Formula	System	Functional	Remark	Log10 of the reaction probability per collision (400 °C)
TiN (100), bare	reaction MoCl5 → MoCl4* + Cl* at a full inhibitor layer of 1-hexyne (bound by BuCCH → C6H9* + ½ H2; 5.6 per nm²), less one molecule per cell,, cell footprint 1.78 nm², gas pressure set to 10 Pa	transition-state theory on rev-vdW-DF2//r²SCAN+rVV10	not checked against measurements; from a constrained structure, not a true saddle; the inhibitors move aside, over an unknown barrier; the top may be a constrained point on the way into the layer; with estimated vibrations	-0.9